{"compound": "TeSe5", "space_group": "#5", "system": "under biaxial strain of +1.2% in the (001) plane", "method": "HSE06@PBE", "theoretical direct gap Eg,dir [eV]": 0.802}
{"compound": "HfNbTiN3", "space_group": "#44", "method": "PET-OMat-S (machine-learned potential)", "bulk modulus [GPa]": 267}
{"compound": "Na2Ge2Se5", "space_group": "Cmcm", "system": "-0.8% uniaxial strain along [010]", "method": "MACE-MPA-0 (machine-learned potential)", "E_strained − E_unstrained [meV atom⁻¹]": 0.064, "tension-positive uniaxial stress [GPa]": -0.101}
{"compound": "Ba2RuSnO6", "space_group": "#123", "method": "DFT-r2SCAN", "mass per unit volume [g/cm3]": 7.213, "mean distance to the closest neighbouring atom [angstrom]": 2.196, "lattice parameter a [angstrom]": 5.784, "cell length c [angstrom]": 4.063, "average Ru-site bond length (6 nearest neighbors) [angstrom]": 2.024}
{"compound": "TaNbAsP", "space_group": "P3m1", "method": "RPBE", "theoretical electronic band gap [eV]": 0.0}
{"compound": "Ta2Mo2S5Se3", "space_group": "Pm", "system": "+4.5% shear strain between [100] and [010]", "method": "DFT (LDA)", "theoretical electronic band gap [eV]": 0.0}
{"compound": "In3GaTe2Se2", "space_group": "#156", "method": "PET-OMAD-S+D3(BJ) (machine-learned potential)", "volume per atom [Å³/atom]": 29}
{"compound": "In4AlSb5", "space_group": "Cm", "method": "DFT-PBEsol", "mass per unit volume [g/cm3]": 5.429, "mean distance to the closest neighbouring atom [angstrom]": 2.762, "lattice parameter a [angstrom]": 15.11, "b [angstrom]": 4.565, "cell length c [angstrom]": 11.16, "β angle of the conventional unit cell [°]": 119.5}
{"compound": "Tl4MnBiF9", "space_group": "#26", "method": "PBE+U", "total magnetic moment per atom [μB per atom]": 0.3}
{"compound": "MgNiPBr", "space_group": "#25", "method": "MACE-MPA-0 (machine-learned potential)", "remark": "doubtful: it relaxed to a cell whose proportions differ from the given one's by over 8%", "E_form [eV per atom]": -0.5}
{"compound": "Cd4Se2STe", "space_group": "#25", "method": "DFT-r2SCAN", "theoretical electronic band gap [eV]": 0.8}
{"compound": "wurtzite MgO", "space_group": "#186", "system": "under biaxial strain of +1.5% in the (11-20) plane", "method": "DFT-PBEsol", "lattice parameter a [angstrom]": 3.326, "cell length c [angstrom]": 5.091, "mass per unit volume [g/cm3]": 2.786, "mean distance to the closest neighbouring atom [angstrom]": 1.981, "smallest first-neighbour distance of magnesium [angstrom]": 1.981, "first-shell Mg bond distance (max.) [angstrom]": 1.999, "expt.": "unstrained MgO (periclase, Fm-3m): density 3.6 g/cm³ (298 K)"}
{"compound": "AlBNAs", "space_group": "#187", "system": "under biaxial strain of +1% in the (0001) plane", "method": "LDA (VWN)", "electron effective mass [m0]": 0.25}
{"compound": "In2GaAl4Sb7", "space_group": "#44", "method": "PET-OMAD-S (machine-learned potential)", "remark": "without LO-TO splitting", "highest Γ-point phonon frequency [cm^-1]": 317}
{"compound": "Mg2CeLa", "space_group": "#225", "method": "DFT-PBEsol", "average electron speed at the Fermi level [10⁵ m/s]": 1.133, "highest spin moment of any atom [μB]": 0.789}
{"compound": "WTiO4", "space_group": "Cmmm", "system": "-1% biaxial strain in the (100) plane", "method": "TPSS", "theoretical electronic band gap [eV]": 0.0}
{"compound": "Al3B5N8", "space_group": "P3m1", "system": "at 2 GPa", "method": "r2SCAN+D3(BJ)", "volume per atom [Å³/atom]": 10}
{"compound": "Hf4Ti2SiGeO16", "space_group": "#115", "method": "DFT-PBEsol", "mass per unit volume [g/cm3]": 6.948, "mean distance to the closest neighbouring atom [angstrom]": 1.802, "lattice parameter a [angstrom]": 6.691, "cell length c [angstrom]": 6.227, "average Ti-site bond length (4 nearest neighbors) [angstrom]": 1.789}
{"compound": "V3Mo2N5", "space_group": "#166", "system": "using the Ti3Mo2N5 cell parameters", "method": "DFT-PBEsol", "total magnetic moment per atom [μB per atom]": 0.1}
{"compound": "WMoS2Se2", "space_group": "#187", "method": "PBEsol+D3(BJ)-ATM", "hole conductivity effective mass (directional harmonic mean) [m0]": 0.699, "polycrystalline shear modulus in the Voigt-Reuss-Hill approximation [GPa]": 56.27, "Young's modulus (Voigt–Reuss–Hill average) [GPa]": 134.2, "elastic stiffness c11 [GPa]": 239.2, "elastic stiffness c12 [GPa]": 49.78}
{"compound": "Sb2I2F11", "space_group": "#5", "method": "r2SCAN+D3(BJ)", "remark": "doubtful", "volume per atom [Å³/atom]": 17}
{"compound": "ZnCdC2O6", "space_group": "#148", "method": "DFT (LDA)", "electron effective mass [m0]": 0.74}
{"compound": "CsLaZr2O6", "space_group": "#38", "system": "-3% axial strain in the [010] direction", "method": "BLYP", "theoretical electronic band gap [eV]": 3.2}
{"compound": "RuCo3Si4", "space_group": "#146", "system": "(0001) plane strained biaxially by +2%, remaining dimensions unchanged", "method": "DFT-PBEsol", "total magnetic moment per atom [μB per atom]": 0.1}